a-Si3N4 with 4.3 NH2/nm² and 4.3 NH/nm², reaction N-H* + Hf(NMe2)4 → N-Hf(NMe2)3* + HNMe2 (Hf(NMe2)4 = tetrakis(dimethylamido)hafnium) at a full inhibitor layer of benzoic acid (bound by PhCOOH + NH2* → C7H5O2* + NH3; 4.3 per nm²), less one molecule per cell,, 1.16 nm² cell by r2SCAN+rVV10 (remark: one patch of a glass that a learned potential made; the slab has a lower form) => QTAIM charge of the reacting H atom at the transition state 0.48 e, QTAIM charge of the reacting Hf atom at the transition state 2.52 e
model ruthenium native oxide, disordered RuO2 on Ru(0001), OH density 3.8 per nm², reaction O-H* + Ru(tmm)(CO)3 → O-Ru(CO)3(tmm·H)* (Ru(tmm)(CO)3 = tricarbonyl(trimethylenemethane)ruthenium) at a full inhibitor layer of acetylacetone (enol) (bound by Hacac + OH* → C5H7O2* + H2O; 2.5 per nm²), 1.57 nm² cell by r2SCAN+rVV10 (remark: one patch of a glass that a learned potential made) => QTAIM charge of the reacting H atom at the transition state 0.40 e, QTAIM charge of the reacting Ru atom at the transition state 1.03 e, QTAIM charge of the reacting C atom at the transition state -0.32 e
amorphous SiO2 with 4.1×10¹⁴ OH/cm², reaction O-H* + Cu(hfac)2 → O-Cu(hfac)* + Hhfac (Cu(hfac)2 = bis(hexafluoroacetylacetonato)copper) at a full inhibitor layer of (dimethylamino)trimethylsilane (bound by SiMe3(NMe2) + H* → SiC3H9* + C2H7N; 2.8 per nm²), less one molecule per cell,, 1.45 nm² cell by r2SCAN+rVV10 (remark: an unconfirmed saddle; one patch of a glass that a learned potential made; the slab has a lower form) => QTAIM charge of the reacting H atom at the transition state 0.68 e, QTAIM charge of the reacting Cu atom at the transition state 1.26 e
amorphous HfO2 with 6.7×10¹⁴ OH/cm², reaction [C6H4FN]H* + Hf(NMe2)4 → [C6H4FN]Hf(NMe2)3* + HNMe2 (Hf(NMe2)4 = tetrakis(dimethylamido)hafnium) at a full inhibitor layer of FC6H4NH2 (bound by FC6H4NH2 + OH* → C6H5NF* + H2O; 3.3 per nm²), 1.19 nm² cell by r2SCAN+rVV10 (remark: an unconfirmed saddle; one patch of a glass that a learned potential made; other bonds change too) => QTAIM charge of the reacting H atom at the transition state 0.48 e, QTAIM charge of the reacting Hf atom at the transition state 2.39 e
GaN(0001) with every outermost Ga atom capped, 75% by OH and 25% by H2O, reaction O-H* + MoO2Cl2 → O-MoOCl2(OH)*, 1.05 nm² cell by r2SCAN+rVV10 (remark: other bonds change too; the polar slab has an unscreened field; the slab has a lower form) => QTAIM charge of the reacting H atom at the transition state 0.65 e, QTAIM charge of the reacting Mo atom at the transition state 2.63 e
pristine Cu(111), reaction C8H18O3P* + H2O → OctPO3H2 + OH* at a full inhibitor layer of octylphosphonic acid (bound by OctPO3H2 → PC8H18O3* + ½ H2; 5.4 per nm²), 1.48 nm² cell by r2SCAN+rVV10 (remark: an unconfirmed saddle; other bonds change too) => QTAIM charge of the reacting H atom at the transition state 0.65 e
pristine W(110), reaction [C7H17NO2Si]H* + Hf(NMe2)4 → [C7H17NO2Si]Hf(NMe2)3* + HNMe2 (Hf(NMe2)4 = tetrakis(dimethylamido)hafnium) at a full inhibitor layer of (3-aminopropyl)triethoxysilane (bound by APTES → SiC7H18NO2* + C2H5O*; 1.3 per nm²), 1.48 nm² cell by r2SCAN+rVV10 (remark: the reference layer relaxed to a lower form) => QTAIM charge of the reacting H atom at the transition state 0.47 e, QTAIM charge of the reacting Hf atom at the transition state 2.47 e
clean (001) surface of C54-TiSi2, reaction C5H7O2* + H2O → Hacac + OH* at a full inhibitor layer of acetylacetone (enol) (bound by Hacac → C5H7O2* + H*; 2.6 per nm²), 1.57 nm² cell by r2SCAN+rVV10 (remark: the slab has a lower form) => QTAIM charge of the reacting H atom at the transition state 0.65 e